First-principles data

| Crystal | Symmetry | System | Theory | Remark | Result |
|---|---|---|---|---|---|
| silicon carbide | P6<sub>3</sub>mc | 4H polytype, in shear on (0001) along [2-1-10], other stresses relaxed | r²SCAN | - | shortest Si-C distance (among the unstrained crystal's neighbours, at the highest stress) 1.81 Å; longest Si-C distance (among the unstrained crystal's neighbours, at the highest stress) 2.00 Å |
| one Ar atom on free-standing monolayer h-BN with a six-atom hole (one ring) whose 6 rim atoms each carry one H | - | - | HSE06-D3(BJ) on r2SCAN+rVV10 geometries | r2SCAN+rVV10 missed its lab check on the few such cases measured; partly strain, at r2SCAN+rVV10's lattice constant | energy relative to the free gas (at the transition state for passing through) 1.79 eV; barrier to pass through the sheet from its physisorption well 1.88 eV |
| ZrSiO4 | I41/amd | Al on Zr's site, with the pure elements as reservoirs | r2SCAN with HSE06 band edges | not checked against measurements | formation energy with Fermi level in mid gap 4.34 eV; most stable charge with Fermi level in mid gap -1 e |
| HfO2 | Pca21 | Ti on Hf's site next to interstitial O, in its lowest form at each charge | r²SCAN | not checked against measurements | relaxation volume (charge -2, Fermi level at the valence band top) 5.5 Å³; relaxation volume (charge -2, Fermi level at the conduction band bottom) 2.0 Å³; slope of the formation energy with tensile biaxial strain in the (001) plane (charge -2, Fermi level at the valence band top) 33 meV/%; slope of the formation energy with tensile strain under uniaxial stress along [100] (charge -2, Fermi level at the valence band top) 45 meV/% |
| N/m-ZrO<sub>2</sub>(-111) (bare surface) | - | coverage 0.75 per nm² | rev-vdW-DF2//r2SCAN+rVV10 | not checked against measurements; a bond of the surface opens | adsorption energy (negative if bound) -2.45 eV; adsorption energy (against half a free N2 molecule) 2.71 eV |
| reaction iPr-amd* → CH3CH(CH3)NC(CH3)NC(CH3)CH3* + H* on Al/Ni-terminated NiAl(110) | - | iPr-amd: N,N'-diisopropylacetamidinate | r2SCAN+rVV10//rev-vdW-DF2 | the same calculation in rev-vdW-DF2 missed its lab check | activation barrier from the adsorbed reactant 1.16 eV |
| pentatungsten trisilicide | I4/mcm | Si_W–V_W defect complex | r²SCAN | this method missed its lab check on diffusion in compounds | effective formation energy (stoichiometric crystal at 300 °C) 2.67 eV |
| bond scission of adsorbed CH<sub>3</sub>N(CH<sub>3</sub>)CHO that gives CH<sub>3</sub>N(CH<sub>3</sub>)CO* and H* on copper (111) | - | - | r2SCAN+rVV10//rev-vdW-DF2 | the same calculation in rev-vdW-DF2 missed its lab check | activation barrier from the adsorbed reactant 0.99 eV; energy of the transition state relative to the gas-phase reactant 0.11 eV |
| single Rh adatom on α-cristobalite SiO2(101) with 4.9 Cl per nm² | - | unreacted with the surface | rev-vdW-DF2 | the same calculation in r2SCAN+rVV10 missed its lab check; rests on an intact structure that is metastable against reacting with the surface | binding energy against the free atom (positive if bound) 1.66 eV |
| perovskite SrTiO<sub>3</sub>:Mg (1 Mg_Sr per 4 f.u.) | - | stress-free, space group Pm, pseudocubic axes a ≤ b ≤ c, single domain at 0 K and fixed strain | r2SCAN+rVV10 with PBEsol's Born charges and ε∞ | this method missed its lab check; the cell is polar, so this may be a frozen ferroelectric's response; omits the quantum motion that keeps real SrTiO3 non-polar | lowest principal static permittivity 23.2; middle principal static permittivity 59.0; highest principal static permittivity 106 |
| zinc blende GeSi | F-43m | In substituting for Ge (InGe), ordered model, charge -1, no free-carrier scattering, 1e20 defects/cm³ | r2SCAN + T-matrix and Boltzmann transport | this method missed its lab check on dopants that give free carriers; the real, disordered material conducts heat much less well | mean phonon-defect scattering rate (0.5 THz) 0.0074 ns⁻¹; mean phonon-defect scattering rate (1 THz) 0.15 ns⁻¹; mean phonon-defect scattering rate (1.5 THz) 1.3 ns⁻¹; mean phonon-defect scattering rate (2 THz) 19 ns⁻¹; mean phonon-defect scattering rate (3 THz) 73 ns⁻¹; mean phonon-defect scattering rate (4 THz) 49 ns⁻¹ |
| a-InGaZnO<sub>4</sub> at a low density of 5.24 g/cm³ | - | Ga atom (bonded to 4 O; 3.09 Å from the defect) at interstitial H (charge +1; as a hydroxyl; nearest metals Ga at 2.4 Å, Zn at 2.7 Å, Zn at 2.9 Å, Zn at 2.9 Å and Ga at 3.1 Å) | LAK on r2SCAN geometries | such values missed their lab check; a learned potential made the glass | quadrupole coupling C_Q of ⁷¹Ga -18.5 MHz |
| isolated neutral O–Na atom pair | - | lowest electronic state found, spin-unrestricted | scalar-relativistic r2SCAN | - | net number of unpaired spins (1.4 Å apart) 1; net number of unpaired spins (1.5 Å apart) 1; net number of unpaired spins (1.6 Å apart) 1 |
| gas-phase reaction InBr3 + HF → InFBr2 + HBr | - | - | PBE0-D3(BJ) | not checked against measurements | reaction enthalpy at 298 K 78.5 kJ/mol; reaction entropy at 298 K and 1 bar 17 J/(mol K) |
| the gas-phase dissociation ZrCl3(OEt)⁻ → ZrCl3 + OEt⁻ | - | - | ωB97M-V//ωB97X-D3(BJ) | not checked against measurements | dissociation energy at 0 K 4.42 eV |
| single O atom inserted into amorphous Ru<sub>50</sub>Ta<sub>50</sub> | - | in one cell, at the highest saddle of the easiest endless path, with nearby atoms Ta 2.00, Ta 2.04, Ru 2.10 Å away | r²SCAN | a learned potential made the glass | imaginary vibrational frequency of O in the fixed host (lowest of three modes) 218 cm⁻¹; vibrational frequency of O in the fixed host (middle of three modes) 469 cm⁻¹; vibrational frequency of O in the fixed host (highest of three modes) 548 cm⁻¹ |
| amorphous mixed oxide of indium, gallium and zinc in the atomic proportions 2:2:1 | - | O atom (neighbours Ga at 1.88 Å (which has 4 O), Zn at 1.96 Å (4 O), In at 2.06 Å (6 O)), defect-free, quenched sample 4 | HSE06 ΔSCF on r2SCAN geometries | not checked against measurements; a learned potential made the glass | core-level O 1s binding-energy shift (relative to its element's mean in the defect-free film) -0.78 eV |
| surface-bound C<sub>2</sub>H<sub>4</sub> on silicon-terminated C54-TiSi<sub>2</sub>(111) | - | - | detailed balance with unit sticking on r2SCAN+rVV10//rev-vdW-DF2 | the same calculation in rev-vdW-DF2 missed its lab check on binding energies | log10 of the desorption rate constant in s⁻¹ (200 °C) 6.9; log10 of the desorption rate constant in s⁻¹ (300 °C) 8.7; log10 of the desorption rate constant in s⁻¹ (400 °C) 9.9 |
| NbSi2 | P6222 | Nb vacancy | r²SCAN | not checked against measurements; a lower path may exist | migration volume (in the basal plane) 9.3 Å³; Vineyard attempt frequency (in the basal plane) 45 THz; magnitude of the saddle's imaginary frequency (in the basal plane) 1.3 THz |
| Mo<sub>3</sub>Al | Pm-3n | (100) surface, outer planes as cut: AlMo2/Mo/AlMo2/Mo at depths of 0.0/1.2/2.5/3.7 Å | rev-vdW-DF2 | not checked against measurements | surface energy (at mid-range chemical potentials) 2.85 J/m²; surface energy (Al-poor limit) 2.88 J/m²; surface energy (Al-rich limit) 2.82 J/m² |
| amorphous mixed oxide of indium, gallium and zinc in the atomic proportions 4:1:1 | - | O atom (bonded to 3 In and 1 Zn at 2.09 to 2.40 Å), defect-free, quenched sample 2 | HSE06 on r2SCAN geometries | such values missed their lab check; a learned potential made the glass | quadrupole coupling C_Q of ¹⁷O 3.35 MHz |
| WOF<sub>2</sub>/W(110) | - | - | r2SCAN+rVV10//rev-vdW-DF2 | the same calculation in rev-vdW-DF2 missed its lab check | adsorption energy (negative if bound) -5.07 eV; formation energy (against W(s), HF(g), H2O(g) and H2(g)) -3.43 eV |
| *CH<sub>2</sub>NH → *CHNH + *H on the Si/Ti-terminated Ti<sub>5</sub>Si<sub>3</sub>(0001) facet | - | - | r2SCAN+rVV10//rev-vdW-DF2 | the same calculation in rev-vdW-DF2 missed its lab check; run without spin, with rev-vdW-DF2's change with spin added; the program warned about an electronic state | activation barrier from the adsorbed reactant 0.52 eV; energy of the transition state relative to the gas-phase reactant -2.49 eV |
| calcium disilicide | R-3m | Ca interstitial (Ca<sub>i</sub>) | PBEsol + defect scattering theory | not checked against measurements | residual resistivity in the dilute limit (averaged over directions) 19.7 μΩ cm per at.% |
| non-crystalline Ga-Zn oxide of metal composition Ga:Zn = 1:5 | - | Zn atom (bonded to 4 O; 3.57 Å from the defect) at an O vacancy holding one H (charge -1; as H on metal; the missing O was bonded to 2 Ga and 1 Zn; nearest metals Ga at 1.7 Å, Zn at 1.8 Å, Ga at 2.5 Å, Zn at 3.1 Å and Zn at 3.3 Å) | r²SCAN | not checked against measurements; a learned potential made the glass; metals trap two of the electrons, and in HSE06 such forms are almost never as stable as charge +1; without the cell's charged background, about 0.2 eV higher per unit of positive charge; with the core hole its sign may differ | initial-state Zn 1s binding-energy shift (relative to its element's mean in the defect-free film) 0.04 eV; initial-state Zn 1s binding-energy shift (relative to the same atom without the defect) -0.12 eV |
| Au/Au(111), single adatom at an A-type step | - | - | PBEsol | - | energy at the step's foot relative to the terrace -0.760 eV |
| bixbyite indium oxide | Ia-3 | N–F defect pair (NO–FO), in its lowest form at each charge | DD-r2SCAN | not checked against measurements | relaxation volume (charge 0) 4.0 Å³; slope of the formation energy with tensile biaxial strain in the (001) plane (charge 0, minimum over orientations) -55 meV/%; slope of the formation energy with tensile biaxial strain in the (001) plane (charge 0, maximum over orientations) -38 meV/%; slope of the formation energy with tensile strain under uniaxial stress along [110] (charge 0, minimum over orientations) -24 meV/%; slope of the formation energy with tensile strain under uniaxial stress along [110] (charge 0, maximum over orientations) -2 meV/% |
| gaseous ZrF4(PH3) | - | name: tetrafluoro(phosphine)zirconium | r2SCAN-D4//ωB97X-D3(BJ) | not checked against measurements | vertical ionization energy 11.14 eV; adiabatic ionization energy (the cation is in loosely held pieces) 9.52 eV; adiabatic electron affinity 0.51 eV; anion vertical detachment energy 1.39 eV |
| titanium nitride | Fm-3m | in tension along [111], other stresses relaxed | r²SCAN | - | distance between the Ti-N neighbours that the load stretches most (at 0% tensile strain) 2.116 Å; distance between the Ti-N neighbours that the load stretches most (at 1% tensile strain) 2.119 Å; distance between the Ti-N neighbours that the load stretches most (at 2.5% tensile strain) 2.125 Å; distance between the Ti-N neighbours that the load stretches most (at 5% tensile strain) 2.136 Å; distance between the Ti-N neighbours that the load stretches most (at 7.5% tensile strain) 2.148 Å; distance between the Ti-N neighbours that the load stretches most (at 10% tensile strain) 2.161 Å |
| amorphous mixed oxide of indium, gallium and zinc in the atomic proportions 2:1:3 | - | O atom (neighbours Zn at 1.92 Å (which has 4 O), Zn at 1.93 Å (4 O), Zn at 1.94 Å (3 O), Zn at 2.11 Å (5 O); 5.51 Å from the defect) at an O vacancy (charge +1; the missing O was bonded to 3 In and 1 Zn; nearest metals In at 2.3 Å, In at 2.4 Å, Zn at 2.5 Å, In at 2.8 Å and Ga at 3.0 Å) | LAK on r2SCAN geometries | a learned potential made the glass; this form is never the stable one in HSE06 | net s spin on the atom (in its PAW sphere) 0.004 electrons; net p spin on the atom (in its PAW sphere) 0.054 electrons |
| Al<sub>3</sub>Hf | I4/mmm | Al lattice sites left vacant at random, D022 structure, 6.2 per 100 lattice sites, or 8% of the Al sites | PBEsol | - | density 6.27 g/cm³; volume change from the perfect crystal with as many sites (uncertain by 0.5 points or more) -1.2 % |
| aluminum nitride | - | P substituting for Al (PAl), charge -2, atom: Al with 5 N at 1.93 to 2.07 Å, 4.6 Å from the defect | r2SCAN ΔSCF | such values missed their lab check, which had only other elements | core-level Al 2p binding-energy shift (relative to the perfect crystal) -0.96 eV; initial-state part of the Al 2p shift (relative to the perfect crystal) -0.84 eV; final-state (screening) part of the Al 2p shift (relative to the perfect crystal) -0.12 eV |